Computed values

[DFT (PBEsol)] wurtzite ZnTe(11-20) surface (space group #186), film 10.7 angstroms in thickness: surface energy per unit area = 0.30 J m-2 [experimental value: ZnTe (F-43m): surface energy = 0.56 J/m² ((110) face, fracture energy, fracture experiments)]